We ran B3LYP-D4/C-PCM on the third transition state in the aqueous oxidation of the Ge-Si bond of Ge(OSiH3)(SiH3)2-SiH3 (a cluster model of SiGe under its native oxide) by HO2⁻ (3 further explicit waters, etchant at 1 mol/L, multistep oxidation; at this point: Ge-O forms, Ge-Si breaks, O-O breaks and H transfer) and found that its germanium–silicon separation along the bond to the leaving group is 2.840 angstrom, its imaginary frequency magnitude is 82 1/cm, its Ge···O distance for the bond being formed is 2.690 angstrom and its angle between the forming bond and the leaving-group bond is 36 deg. When the ion-pair process e⁻ + MnCl(CO)5 → [MnCl(CO)4]⁻ + [CO]⁺ + e⁻ (gas phase) is calculated with r2SCAN-D4//ωB97X-D3(BJ) (remark: not checked against measurements), the thermochemical threshold at 0 K is 12.51 eV. When O_i in a-In-Ga-Zn-O (In:Ga:Zn = 2:1:1) (at a site where it rests at charge 0 as a peroxide ion, with O bonded to In at 2.25 Å, In at 2.34 Å, and O bonded to In at 2.23 Å, In at 2.29 Å, In at 2.30 Å) is calculated with DD-PBE0 (remark: a learned potential made the glass; not checked against measurements, and a related check on crystals missed; a single hole may be bound too weakly; one site in one model; a lower form of another sort isn't counted), the effective two-electron correlation energy (U_eff) is -0.81 eV. We ran rev-vdW-DF2//r2SCAN+rVV10 on the reaction O-H* + MoO2Cl2 → O-MoO2Cl* + HCl (first ligand exchange) on hydroxylated MgO(111), with 13.1 bridging OH per nm² (0.91 nm² cell) (remark: r2SCAN+rVV10 missed its lab check on barriers) and found that its activation barrier from the adsorbed state is 0.26 eV, its ΔE_TS with reactants at infinite separation as reference is -0.86 eV, its reverse barrier from an intermediate is 0.69 eV and its overall energy barrier including desorption (largest rise from any state to a later one) is 0.48 eV. When a single interstitial Cu atom in a-TiO2 (charge +2, mean over cells) is calculated with PBEsol on r2SCAN geometries (remark: not checked against measurements; a learned potential made the glass; a lower path may be missing), the effective migration barrier over 10 Å, measured from the lowest site is 1.62 eV. When a freestanding (001)-oriented monoclinic ZrO2 (P21/c) thin film with a thickness of 6 cation layers (at +3% biaxial strain, bare) is calculated with HSE06 on r2SCAN+rVV10 geometries (remark: not checked against measurements; the k-mesh can miss a band edge), the mean IE of the two faces is 7.83 eV, the E_vac − E_CBM averaged over both faces is 2.75 eV and the computed band gap E_g (counting any surface states) is 5.08 eV. We ran HSE06-D3//r2SCAN+rVV10 on TiCl4 on clean monoclinic HfO2(-111) (coverage 0.76 per nm², intact) (remark: not checked against measurements) and found that its E_ad (negative values indicate attraction to the surface) is -3.38 eV. We ran harmonic transition-state theory on rev-vdW-DF2 on the reaction Mo(OH)* + H* → Mo* + H2O* on Mo/Si-terminated tetragonal MoSi2(110) (remark: this method missed its lab check on barriers; the saddle is only one stage's, and another may be higher; DFT didn't follow the whole path) and found that its log10 k_fwd (s⁻¹ per site, unit coverages) at 200 °C is -2.9, its log10 k_fwd (s⁻¹ per site, unit coverages) at 300 °C is -0.2, its log10 k_fwd (s⁻¹ per site, unit coverages) at 400 °C is 1.6 and its 300 °C reverse rate constant per site at unit coverages, log10(k/s⁻¹) is 10.0. When a Hf atom (bonded to 7 O at 2.06 to 2.34 Å and 1 N at 2.75 Å; bonded to the added N; 3.4 Å into the amorphous HfO2 from the electrode's outer plane) at N on O's site (2.1 Å into the amorphous HfO2 from the electrode's outer plane) in a stack of amorphous HfO2 between TiN(001) electrodes with 5.2 more O per nm² is calculated with r2SCAN ΔSCF (remark: atoms' shifts narrowly missed their lab check; one small model of the interface; the stack has a lower, rebuilt form; the oxide's binding energies are probably too high), the Hf 4f BE shift vs. HfF4(g) (solid from E_F, gas from E_vac) is -8.24 eV. When an O atom (bonded to 2 In and 1 Ga; 2.92 Å from the defect) at an O vacancy holding one H (charge +1; as H on metal; the missing O was bonded to 2 In and 2 Ga; nearest metals Ga at 2.0 Å, In at 2.1 Å, Ga at 2.3 Å, In at 2.7 Å and Ga at 3.3 Å) in amorphous In-Ga oxide (In:Ga = 3:1) is calculated with DFT-r2SCAN (remark: such values missed their lab check; a learned potential made the glass), the ¹⁷O NMR quadrupolar coupling parameter C_Q is 5.89 MHz and the quadrupolar asymmetry parameter η_Q is 0.32. When an O atom (bonded to 1 Ga and 2 Zn; 3.42 Å from the defect) at an O vacancy holding two H (charge +2; as one H on metal and a hydroxyl; the missing O was bonded to 2 In and 2 Ga; nearest metals Ga at 1.8 Å, In at 2.0 Å, Ga at 2.4 Å, In at 2.6 Å and In at 3.7 Å) in amorphous InGaZnO4 (cooled at 270 K/ps) is calculated with DFT-r2SCAN (remark: such values missed their lab check; a learned potential made the glass), the ¹⁷O NMR quadrupolar coupling parameter C_Q is 5.40 MHz and the quadrupolar asymmetry parameter η_Q is 0.43. When one Cu dopant at a first-layer Ir lattice site of the Ir(100) slab is calculated with BEEF-vdW on rescaled rev-vdW-DF2 geometries (remark: the same calculation in rev-vdW-DF2 missed its lab check on pure metals; the real surface reconstructs, unlike this one), the E_sub (Cu replacing Ir, solid Cu and Ir as references) is -0.20 eV and the segregation energy relative to the equivalent site 3.8 Å below the surface (negative if this site is favored) is -0.70 eV. We ran PBE0-D3(BJ)//ωB97X-D3(BJ) on the gas-phase dissociation TaHCl → TaCl + H (remark: not checked against measurements; includes a large, rough spin-orbit shift; a ground state's spin is unsure) and found that its 0 K bond dissociation energy is 3.01 eV. When Sc-substituted rutile TiO2 with interstitial lithium (8-f.u. supercell, 1 Sc_Ti, 1 Li_i) (lowest arrangement found, stress-free, space group P1, the ideal rutile cell's axes a ≤ b, single domain at 0 K and fixed strain) is calculated with r2SCAN+rVV10 with PBEsol's Born charges and ε∞ (remark: this method missed its lab check; functionals disagree on whether it's polar; the cell is polar, so this may be a frozen ferroelectric's response; undoped rutile TiO2 comes out much too soft), the smallest principal static dielectric constant ε_s,min is 96.4, the intermediate principal value of the static permittivity tensor is 146 and the static dielectric constant ε_s (largest principal component) is 221. When the reaction [C4H9O3P]H* + MoCl5 → [C4H9O3P]MoCl4* + HCl at a full inhibitor layer of butylphosphonic acid (bound by BuPO3H2 + OH* → PC4H10O3* + H2O; 5.4 per nm²), less one molecule per cell, on amorphous Al2O3 with 7.2×10¹⁴ OH/cm² (1.11 nm² cell) is calculated with HSE06-D3(BJ)//r2SCAN+rVV10 (remark: not checked against measurements; from a constrained structure, not a true saddle; one patch of a glass that a learned potential made; the reference layer relaxed to a lower form; the slab has a lower form; the true top may be higher), the ΔE‡ relative to the separated reactants is -0.68 eV and the E_a from the adsorbed state is 0.90 eV. When gaseous VO(OiPr)2 (name: diisopropoxooxovanadium) is calculated with binary-encounter-Bethe (BEB) theory on Hartree-Fock orbitals with an ωB97M-V threshold (remark: not checked against measurements; Hartree-Fock's electronic state may differ from DFT's), the electron-impact ionisation rate coefficient for Maxwellian electrons at kT = 2 eV is 2.8e-16 m³/s, the electron-impact ionisation rate coefficient for Maxwellian electrons at kT = 3 eV is 2.7e-15 m³/s, the electron-impact ionisation rate coefficient for Maxwellian electrons at kT = 5 eV is 2.1e-14 m³/s and the electron-impact ionisation rate coefficient for Maxwellian electrons at kT = 10 eV is 1.3e-13 m³/s.